Task: estimate the r2SCAN result for SrCu₄In₂ in I4/mcm, #140.
Answer: reflection dip wavelength λ_dip 630 nm and R at the reflectance dip 49 %

Q: What does r2SCAN+rVV10 give for Y₅Ga₂Bi₂ in Cmce, #64?
A: The Ga–Ga nearest-neighbor distance is 2.81 Å, the shortest Y–Ga bond length is 3.04 Å and the shortest Y–Bi bond length is 3.20 Å.

Task: estimate the r2SCAN+U result for NiNbO₄ in P2/c, #13.
Answer: shortest Ni–O bond length 1.88 Å and shortest Nb–O bond length 1.90 Å

Q: What does r2SCAN+U+rVV10 give for CrI₃ in R3̄, #148?
A: The Curie temperature is 101 K, the mean-field estimate of the ordering temperature is 149 K, the paramagnetic Curie–Weiss temperature is 149 K, the total magnon bandwidth W_mag is 42 meV, the Dsw is 103 meV Å² and the exchange stiffness constant is 0.90 pJ/m.
When CrI3 (P3112) is measured, the Curie-Weiss temperature is 70 K. When CrI3 (phase not stated) is measured, the Curie temperature is 45 K (two-dimensional crystal).